Calculated properties

WReO6 (P4/mmm); AM05; average volume per atom 13.5 Å3/atom
Ta4VCN4 (Cm); DFT-r2SCAN; density of states N(E) averaged over approximately EF ± 0.2 eV 0.388 states/eV per atom
Ba2NbSnO6 (P4/mmm), -2.25% biaxial strain in the (001) plane; DFT-PBEsol; average volume per atom 13.8 Å3/atom
CaO6Sn2Sr (Pmma, #51), Pmma order with 33% unlike pairs; DFT-PBE; theoretical energy band gap 2.15 eV